First-principles data

According to HSE06, PdNiSn2 [P4mm] ((001) plane strained biaxially by +1.5%) has a theoretical electronic band gap of 0.00 eV.